Simulation summary

[PBEsol] Cs2PbF6 (11-20) [P-3m1], 12.8 Å thin film: surface energy per unit area = 0.24 J m⁻²
[PBEsol] NdNi2Ge2 [I4/mmm]: lattice constant a = 4.051 Å, c-axis lattice parameter = 9.888 Å, density ρ = 8.327 g/cm3, avg. NN distance r_NN = 2.503 Å, shortest interatomic contact = 2.343 Å; vs experimental value: a = 4.115, c = 9.842 Å (CeAl2Ga2 type)
[BEEF-vdW] Hg7ZnTe8 [Amm2], Au substituting for Hg (site 2 of 4), 1 in 14 (remark: doubtful: it includes the strain energy of another functional's geometry): ΔE_sub = 0.34 eV
[PBEsol] CdSnBi2 [I-42d]: enthalpy of formation = 0.11 eV per atom